1. hydroxylated monoclinic HfO2(001), with 7.6 bridging OH per nm², N atom (bonded to 2 O of the surface) of reacted NF3 (split into NO (with O from the slab, on O) and 3 × F (on Hf)), coverage 0.95 per nm²: r²SCAN+rVV10 (remark: other products may be lower) min. N-O bond length (to surface) 1.14 Å, longest N–O bond length to the surface 1.56 Å, z coordinate relative to the highest non-hydrogen atom of the slab without adsorbate 1.4 Å